| Crystal | Symmetry | System | Functional | Remark | Result |
|---|---|---|---|---|---|
| an extra Ni atom in hydrogenated amorphous silicon nitride (SiN:H) with 20% H | - | Fermi level at mid-gap | PBEsol on r²SCAN geometries | not checked against measurements; the glass is a bond-switching model | most stable charge state 0.00 e |
| single In impurity atom in H-free SiOC glass with 9% C | - | Fermi level at mid-gap | PBEsol on r²SCAN geometries | not checked against measurements; the glass is a bond-switching model | most stable charge state 1 e |
| cubic gallium monoarsenide (GaAs) | F-43m | Mg_Ga at the As core of the perfect 60° dislocation, Burgers vector 1/2⟨110⟩, line along ⟨110⟩, glide plane (111), core structure: glide set, with a 5/7 ring and a single period, one defect per 16.0 Å of line | HSE06 on r²SCAN geometries | not checked against measurements | most stable charge state (at the core, Fermi level at mid-gap) -1 e; most stable charge state (in the bulk, Fermi level at mid-gap) -1 e |
| interstitial In in amorphous SiOCN containing 11% H | - | Fermi level at mid-gap | PBEsol on r²SCAN geometries | not checked against measurements; the glass is a bond-switching model | most stable charge state 1 e |
| an extra Co atom in amorphous InGaZnO4 | - | Fermi level at mid-gap | r²SCAN+rVV10 on r²SCAN geometries | not checked against measurements; a learned potential made the glass | most stable charge state 2 e |
| extra Ga atom in amorphous hydrogenated SiC (SiC:H) containing 42% H | - | Fermi level at mid-gap | r²SCAN | not checked against measurements; the glass is a bond-switching model; no lower charge was tried | most stable charge state 0.00 e |
| cubic elemental silicon (Si) | Fd-3m | interstitial silver atom at a 30° Shockley partial dislocation, Burgers vector 1/6⟨112⟩, line along ⟨110⟩, glide plane (111), core structure: glide set, with its core atoms paired along the line, one defect per 15.4 Å of line | HSE06 on r²SCAN geometries | not checked against measurements | most stable charge state (at the core, Fermi level at mid-gap) 1 e; most stable charge state (in the bulk, Fermi level at mid-gap) 1 e; transition level above the bulk valence band (+1/0, at the core) 0.93 eV |
| extra Ru atom in amorphous hydrogenated SiC (SiC:H) containing 42% H | - | Fermi level at mid-gap | DD-PBE0 on r²SCAN geometries | not checked against measurements; the glass is a bond-switching model | most stable charge state 0.00 e |
| an extra K atom in silicon-rich hydrogenated amorphous silicon nitride (SiN:H) with 13% H | - | Fermi level at mid-gap | PBEsol on r²SCAN geometries | not checked against measurements; the glass is a bond-switching model | most stable charge state 1 e |
| interstitial Ga atom in phosphosilicate glass with P/Si ratio 1/8 | - | Fermi level at mid-gap | PBEsol on r²SCAN geometries | not checked against measurements; the glass is a bond-switching model | most stable charge state 1 e |
| an extra Ni atom in amorphous Al2O3 | - | Fermi level at mid-gap | PBEsol on r²SCAN geometries | not checked against measurements; a learned potential made the glass | most stable charge state 1 e |
| extra Cd atom in amorphous fluorosilicate glass (SiOF) with 7% F | - | Fermi level at mid-gap | DD-PBE0 on r²SCAN geometries | not checked against measurements; the glass is a bond-switching model; no lower charge was tried | most stable charge state 1 e |
| aluminum interstitial in amorphous TiSi2O6 | - | Fermi level at mid-gap | r²SCAN+rVV10 on r²SCAN geometries | not checked against measurements; a learned potential made the glass; the cell was lower at charge +2, which isn't counted | most stable charge state 3 e |
| lanthanum interstitial in amorphous Al2O3 | - | Fermi level at mid-gap | PBEsol on r²SCAN geometries | not checked against measurements; a learned potential made the glass | most stable charge state 3 e |
| an extra Li atom in hydrogenated amorphous carbon (a-C:H) with 36% H | - | Fermi level at mid-gap | HSE06 on r²SCAN geometries | not checked against measurements; the glass is a bond-switching model; no lower charge was tried | most stable charge state 1 e |
| potassium interstitial in amorphous Zn2SiO4 | - | Fermi level at mid-gap | r²SCAN | not checked against measurements; a learned potential made the glass | most stable charge state 1 e |